Calculated properties

formula	symmetry	functional	remark	heat of formation [eV per atom]	observed
Gd2S3-type yttrium oxide	-	MACE-MPA-0 (machine-learned potential)	-	-3.59	Y2O3 (Ia-3): formation enthalpy = -1907 kJ/mol (298 K)
Ca2Pd3Sb	P63/mmc	HSE06	doubtful: it includes the strain energy of another functional's geometry	-0.92	-
monoclinic Ti₃Pt₅Ag₄	No. 8	PBEsol	-	-0.34	-
Ag2CdGeTeS3	P1	PET-OMat-S (machine-learned potential)	-	-0.30	-
chalcopyrite magnesium silicon arsenide	No. 122	HSE06	-	-0.41	-
monoclinic Nb₂TaMo₆	No. 12	PET-OMat-S (machine-learned potential)	-	-0.09	-
monoclinic TaCl₃Br	No. 12	OFR2	doubtful: it includes the strain energy of another functional's geometry	-1.41	-
rhombohedral ordered Sc₂SiTe₀.₇₅Se₀.₂₅	No. 166	PBEsol	-	-1.03	-
Sc2Pd2Pt2Zn3	Cm	vdW-DF2	doubtful: it includes the strain energy of another functional's geometry	-0.76	-
orthorhombic Ca₂MgSbBi	No. 36	PBEsol	-	-0.84	-
monoclinic ordered In₀.₇₅Ga₀.₂₅As₀.₅Sb₀.₅	No. 12	PBEsol	-	-0.01	-
trigonal Ba₂Sr₂Zn₃F₁₄	No. 143	LDA	doubtful: it includes the strain energy of another functional's geometry	-3.54	-
rhombohedral RbYTl₂I₆	No. 146	r2SCAN	-	-1.44	-
monoclinic Pb₄Cd₃SeTe₆	No. 12	LDA	doubtful: it includes the strain energy of another functional's geometry	-0.33	-
trigonal Mg₆Rh₂Pd	No. 164	LDA	doubtful: it includes the strain energy of another functional's geometry	-0.41	-
orthorhombic ordered Ta₀.₅Nb₂.₅GaN	No. 38	r2SCAN+SOC	doubtful: it includes the strain energy of another functional's geometry	-0.80	-